DFT results

[PBEsol] Al5InP2As4 (P3m1): electron band mass = 0.33 m₀
[rVV10] C18H18Br2N2O2 (P-1), at 2 GPa (remark: without LO-TO splitting): maximum zone-center phonon frequency (no LO-TO splitting) = 3282 1/cm
[GFN1-xTB (tight binding)] GeSi11 (P31m) (remark: without LO-TO splitting): maximum zone-center phonon frequency (no LO-TO splitting) = 442 1/cm
[r²SCAN+rVV10] Zr-V-Co-Cu compound Zr2VCo2Cu (P1): density of states within about 0.4 eV of the Fermi energy = 0.998 states/eV per atom, total energy with respect to the C2/m-ordered phase = -5.044 meV atom⁻¹